InGaZnO<sub>4</sub> (amorphous, quench rate = 270 K/ps), In atom (bonded to 5 O; 3.70 Å from the defect) at an O vacancy holding two H (charge 0; as two H on metals; the missing O was bonded to 3 Zn; nearest metals Zn at 1.6 Å, Zn at 2.1 Å, Zn at 2.3 Å, Zn at 3.1 Å and In at 3.7 Å) by r2SCAN (remark: not checked against measurements; a learned potential made the glass; with the core hole its sign may differ) → initial-state In 1s binding energy relative to the average for indium in the defect-free film -0.19 eV, In 1s BE shift (initial state only, same atom, defective minus pristine) 0.03 eV
a-In–Ga–Zn–O with cation ratio In:Ga:Zn = 10:1:1, In atom (bonded to 6 O; 2.80 Å from the defect) at an O vacancy holding one H (charge -1; as H on metal; the missing O was bonded to 4 In; nearest metals In at 1.7 Å, In at 1.9 Å, In at 2.2 Å, In at 3.1 Å and In at 3.7 Å) by r2SCAN (remark: not checked against measurements; a learned potential made the glass; it may ionize in a larger cell; metals trap two of the electrons, and in HSE06 such forms are almost never as stable as charge +1; without the cell's charged background, about 0.2 eV higher per unit of positive charge; with the core hole its sign may differ) → initial-state In 1s binding energy relative to the average for indium in the defect-free film -0.14 eV, In 1s BE shift (initial state only, same atom, defective minus pristine) 0.23 eV
amorphous In2O3, In atom (bonded to 6 O; 3.68 Å from the defect) at interstitial H (charge -1; as H on metal; nearest metals In at 1.9 Å, In at 2.0 Å, In at 2.9 Å, In at 3.1 Å and In at 3.1 Å) by r2SCAN (remark: not checked against measurements; a learned potential made the glass; usually not the lowest form at this charge; without the cell's charged background, about 0.2 eV higher per unit of positive charge; with the core hole its sign may differ) → initial-state In 1s binding energy relative to the average for indium in the defect-free film -0.16 eV, In 1s BE shift (initial state only, same atom, defective minus pristine) 0.01 eV
a-In–Ga–Zn–O with cation ratio In:Ga:Zn = 2:1:2, In atom (bonded to 5 O; to 6 O without the defect; 2.58 Å from the defect) at an O vacancy holding one H (charge +1; as H on metal; the missing O was bonded to 3 In; nearest metals In at 2.1 Å, In at 2.1 Å, In at 2.6 Å, In at 3.3 Å and Zn at 3.5 Å) by r2SCAN (remark: not checked against measurements; a learned potential made the glass; without the cell's charged background, about 0.2 eV higher per unit of positive charge; with the core hole its sign may differ) → initial-state In 1s binding energy relative to the average for indium in the defect-free film 0.49 eV, In 1s BE shift (initial state only, same atom, defective minus pristine) 0.24 eV
a-In–Ga–Zn–O with cation ratio In:Ga:Zn = 2:1:1, In atom (bonded to 6 O; 3.68 Å from the defect) at an O vacancy (charge +2; the missing O was bonded to 2 In and 2 Zn; nearest metals Zn at 2.2 Å, Zn at 2.4 Å, In at 2.5 Å, In at 2.7 Å and Ga at 2.9 Å) by r2SCAN (remark: not checked against measurements; a learned potential made the glass; includes a lasting rearrangement of the glass; without the cell's charged background, about 0.2 eV higher per unit of positive charge; with the core hole its sign may differ) → initial-state In 1s binding energy relative to the average for indium in the defect-free film 0.41 eV, In 1s BE shift (initial state only, same atom, defective minus pristine) 0.12 eV
amorphous indium-gallium oxide (2:1 In:Ga), In atom (bonded to 5 O and 1 H; to 6 O without the defect; 2.11 Å from the defect) at an O vacancy holding one H (charge +1; as H on metal; the missing O was bonded to 2 In and 1 Ga; nearest metals In at 2.0 Å, In at 2.1 Å, Ga at 2.8 Å, In at 3.1 Å and Ga at 3.2 Å) by r2SCAN (remark: not checked against measurements; a learned potential made the glass; includes a lasting rearrangement of the glass; without the cell's charged background, about 0.2 eV higher per unit of positive charge; with the core hole its sign may differ) → initial-state In 1s binding energy relative to the average for indium in the defect-free film -0.23 eV, In 1s BE shift (initial state only, same atom, defective minus pristine) 0.35 eV
amorphous indium-zinc oxide (2:1 In:Zn), In atom (bonded to 6 O; 2.82 Å from the defect) at interstitial H (charge -1; as a hydroxyl; nearest metals Zn at 2.6 Å, In at 2.7 Å, In at 2.8 Å, Zn at 2.9 Å and In at 3.1 Å) by r2SCAN (remark: not checked against measurements; a learned potential made the glass; it may ionize in a larger cell; metals trap two of the electrons, and in HSE06 such forms are almost never as stable as charge +1; without the cell's charged background, about 0.2 eV higher per unit of positive charge; with the core hole its sign may differ) → initial-state In 1s binding energy relative to the average for indium in the defect-free film -0.03 eV, In 1s BE shift (initial state only, same atom, defective minus pristine) 0.01 eV
amorphous In-Ga-Zn oxide (In:Ga:Zn = 1:3:6), In atom (with a share of the trapped electrons; neighbours O at 2.09, 2.20, 2.20 and 2.26 Å; nearest metal Zn at 2.61 Å; 4.48 Å from the defect) at interstitial H (charge -1; as a hydroxyl; nearest metals Zn at 2.4 Å, Zn at 2.4 Å, Zn at 2.6 Å, Ga at 2.7 Å and Ga at 2.8 Å) by r2SCAN (remark: not checked against measurements; a learned potential made the glass; metals trap two of the electrons, and in HSE06 such forms are almost never as stable as charge +1; includes a lasting rearrangement of the glass; without the cell's charged background, about 0.2 eV higher per unit of positive charge; with the core hole its sign may differ) → initial-state In 1s binding energy relative to the average for indium in the defect-free film 0.36 eV, In 1s BE shift (initial state only, same atom, defective minus pristine) 0.41 eV
a-In–Ga–Zn–O with cation ratio In:Ga:Zn = 1:2:1, In atom (with a share of the trapped electrons; neighbours O at 2.09, 2.18, 2.24, 2.33 and 2.39 Å; nearest metal Ga at 2.59 Å; 1.96 Å from the defect) at an O vacancy (charge 0; the missing O was bonded to 1 In, 1 Ga and 1 Zn; nearest metals Ga at 1.6 Å, Zn at 1.8 Å, In at 2.0 Å, Zn at 3.4 Å and Ga at 3.5 Å) by r2SCAN (remark: not checked against measurements; a learned potential made the glass; with the core hole its sign may differ) → initial-state In 1s binding energy relative to the average for indium in the defect-free film 0.37 eV, In 1s BE shift (initial state only, same atom, defective minus pristine) 0.43 eV
a-In–Ga–Zn–O with cation ratio In:Ga:Zn = 4:2:3, In atom (bonded to 6 O; 3.34 Å from the defect) at interstitial H (charge +1; as a hydroxyl; nearest metals Zn at 2.5 Å, In at 2.6 Å, Ga at 2.6 Å, In at 3.3 Å and Ga at 3.4 Å) by r2SCAN (remark: not checked against measurements; a learned potential made the glass; includes a lasting rearrangement of the glass; without the cell's charged background, about 0.2 eV higher per unit of positive charge; with the core hole its sign may differ) → initial-state In 1s binding energy relative to the average for indium in the defect-free film -0.08 eV, In 1s BE shift (initial state only, same atom, defective minus pristine) -0.07 eV
amorphous indium-zinc oxide (1:2 In:Zn), In atom (bonded to 4 O; to 5 O without the defect; 2.61 Å from the defect) at an O vacancy holding one H (charge +1; as H on metal; the missing O was bonded to 3 In and 1 Zn; nearest metals Zn at 2.1 Å, In at 2.1 Å, In at 2.6 Å, In at 3.1 Å and In at 3.2 Å) by r2SCAN (remark: not checked against measurements; a learned potential made the glass; without the cell's charged background, about 0.2 eV higher per unit of positive charge; with the core hole its sign may differ) → initial-state In 1s binding energy relative to the average for indium in the defect-free film 0.03 eV, In 1s BE shift (initial state only, same atom, defective minus pristine) 0.24 eV
amorphous indium-gallium oxide (1:2 In:Ga), In atom (bonded to 6 O; 3.97 Å from the defect) at an O vacancy holding one H (charge +1; as H on metal; the missing O was bonded to 1 In and 3 Ga; nearest metals Ga at 2.1 Å, Ga at 2.1 Å, In at 2.2 Å, Ga at 2.4 Å and Ga at 3.2 Å) by r2SCAN (remark: not checked against measurements; a learned potential made the glass; without the cell's charged background, about 0.2 eV higher per unit of positive charge; with the core hole its sign may differ) → initial-state In 1s binding energy relative to the average for indium in the defect-free film 0.30 eV, In 1s BE shift (initial state only, same atom, defective minus pristine) 0.25 eV
amorphous indium-zinc oxide (1:3 In:Zn), In atom (bonded to 5 O; 2.58 Å from the defect) at interstitial H (charge +1; as a hydroxyl; nearest metals Zn at 2.5 Å, In at 2.6 Å, Zn at 2.6 Å, Zn at 2.6 Å and Zn at 2.6 Å) by r2SCAN (remark: not checked against measurements; a learned potential made the glass; without the cell's charged background, about 0.2 eV higher per unit of positive charge; with the core hole its sign may differ) → initial-state In 1s binding energy relative to the average for indium in the defect-free film 0.06 eV, In 1s BE shift (initial state only, same atom, defective minus pristine) 0.09 eV
a-In–Ga–Zn–O with cation ratio In:Ga:Zn = 5:1:6, In atom (neighbours O at 2.12, 2.14, 2.16, 2.16 and 2.22 Å; nearest metal Zn at 3.05 Å; 2.89 Å from the defect) at interstitial H (charge +1; as a hydroxyl; nearest metals Zn at 2.6 Å, Ga at 2.7 Å, Zn at 2.8 Å, Zn at 2.8 Å and In at 2.9 Å) by r2SCAN (remark: not checked against measurements; a learned potential made the glass; without the cell's charged background, about 0.2 eV higher per unit of positive charge; with the core hole its sign may differ) → initial-state In 1s binding energy relative to the average for indium in the defect-free film 0.97 eV, In 1s BE shift (initial state only, same atom, defective minus pristine) 0.45 eV
amorphous indium-gallium oxide (1:5 In:Ga), In atom (with a share of the trapped electrons; neighbours O at 2.14, 2.26, 2.36 and 2.56 Å; nearest metal Ga at 2.58 Å; 4.13 Å from the defect) at interstitial H (charge -1; as a hydroxyl; nearest metals Ga at 2.6 Å, Ga at 2.6 Å, Ga at 2.7 Å, Ga at 2.8 Å and Ga at 2.8 Å) by r2SCAN (remark: not checked against measurements; a learned potential made the glass; metals trap two of the electrons, and in HSE06 such forms are almost never as stable as charge +1; includes a lasting rearrangement of the glass; without the cell's charged background, about 0.2 eV higher per unit of positive charge; with the core hole its sign may differ) → initial-state In 1s binding energy relative to the average for indium in the defect-free film 0.34 eV, In 1s BE shift (initial state only, same atom, defective minus pristine) 0.02 eV
amorphous indium-gallium oxide (3:1 In:Ga), In atom (bonded to 6 O; 2.72 Å from the defect) at an O vacancy holding one H (charge -1; as H on metal; the missing O was bonded to 3 In and 1 Ga; nearest metals In at 2.1 Å, Ga at 2.2 Å, In at 2.5 Å, In at 2.7 Å and In at 3.7 Å) by r2SCAN (remark: not checked against measurements; a learned potential made the glass; it may ionize in a larger cell; metals trap two of the electrons, and in HSE06 such forms are almost never as stable as charge +1; without the cell's charged background, about 0.2 eV higher per unit of positive charge; with the core hole its sign may differ) → initial-state In 1s binding energy relative to the average for indium in the defect-free film -0.02 eV, In 1s BE shift (initial state only, same atom, defective minus pristine) -0.36 eV